Ta$_{2}$N (space group P$\bar{3}$m1), freestanding (01$\bar{1}$1) thin film (t = 0.7 nm), 9 atomic layers thick, Ta surface and N subsurface layers on each side, 0.18 Å apart before relaxation by r2SCAN (remark: not checked against measurements) -> energy ΔE above the bulk crystalline phase (T = 0 K) 0.450 eV per atom, excess energy per unit nominal surface area at 0 K 1.89 J/m2
Ru$_{2}$Al$_{3}$ (space group I4/mmm), freestanding 0.77-nm-diameter nanowire oriented along the [110] direction, 15-atom Al$_{9}$Ru$_{6}$ repeat unit by PBEsol on rescaled r2SCAN geometries (remark: not checked against measurements) -> energy ΔE above the bulk crystalline phase (T = 0 K) 1.022 eV per atom, excess energy per unit nominal surface area at 0 K 2.34 J/m2
Ir (space group Fm-3m), free-standing 2.04 nm diameter [100] nanowire, 88 atoms per repeat by PBEsol on rescaled r2SCAN geometries (remark: not checked against measurements) -> energy ΔE above the bulk crystalline phase (T = 0 K) 0.607 eV per atom, excess energy per unit nominal surface area at 0 K 3.50 J/m2
Pd$_{2}$Al$_{3}$ (space group P$\bar{3}$m1), freestanding 0.97-nm-diameter nanowire oriented along the [0001] direction, 24-atom Al$_{14}$Pd$_{10}$ repeat unit by PBEsol on rescaled r2SCAN geometries (remark: not checked against measurements) -> formation energy per atom relative to the bulk compound at 0 K (chemical potential of excess atoms taken from palladium metal) 0.636 eV per atom, 0 K surface excess energy per nominal area with a metallic Pd reservoir for off-stoichiometric atoms 1.56 J/m2
TiSi$_{2}$ (space group Cmcm), freestanding 0.45-nm-diameter nanowire oriented along the [100] direction, 4-atom TiSi$_{3}$ repeat unit by RPBE on rescaled r2SCAN geometries (remark: not checked against measurements; partly reconstructed from the ideal cut) -> E − E$_{bulk}$ per atom (0 K, μ of excess atoms set to that of diamond-cubic Si) 1.457 eV per atom, surface energy per nominal area at 0 K (excess atoms referenced to diamond-cubic Si) 1.83 J/m2
Al$_{3}$Ir (space group P6$_{3}$/mmc), freestanding 0.79-nm-diameter nanowire oriented along the [10$\bar{1}$0] direction, 24-atom Al$_{18}$Ir$_{6}$ repeat unit by r2SCAN (remark: not checked against measurements) -> energy ΔE above the bulk crystalline phase (T = 0 K) 0.882 eV per atom, excess energy per unit nominal surface area at 0 K 1.84 J/m2
PtAl$_{2}$ (space group Fm$\bar{3}$m), freestanding 1.46-nm-diameter nanowire oriented along the [110] direction, 41-atom Al$_{27}$Pt$_{14}$ repeat unit by RPBE on rescaled r2SCAN geometries (remark: not checked against measurements) -> formation energy per atom relative to the bulk compound at 0 K (chemical potential of excess atoms taken from platinum metal) 0.341 eV per atom, 0 K surface excess energy per nominal area with a metallic Pt reservoir for off-stoichiometric atoms 1.14 J/m2
Nb$_{3}$Al (space group Pm$\bar{3}$n), freestanding (111) thin film (t = 0.49 nm), 7-layer slab, Al-terminated on both sides by r2SCAN (remark: not checked against measurements) -> formation energy per atom relative to the bulk compound at 0 K (chemical potential of excess atoms taken from aluminum metal) 0.913 eV per atom, 0 K surface excess energy per nominal area with a metallic Al reservoir for off-stoichiometric atoms 2.03 J/m2
Al3Ti (space group I4/mmm), free-standing 1.83 nm thick (112) film, D022 structure, 8 atomic layers by PBEsol on rescaled r2SCAN geometries (remark: not checked against measurements) -> energy ΔE above the bulk crystalline phase (T = 0 K) 0.179 eV per atom, excess energy per unit nominal surface area at 0 K 1.68 J/m2
Ti (space group P6$_{3}$/mmc), freestanding 1.07-nm-diameter nanowire oriented along the [0001] direction, 24 atoms/cell by RPBE on rescaled r2SCAN geometries (remark: not checked against measurements) -> energy ΔE above the bulk crystalline phase (T = 0 K) 0.760 eV per atom, excess energy per unit nominal surface area at 0 K 1.84 J/m2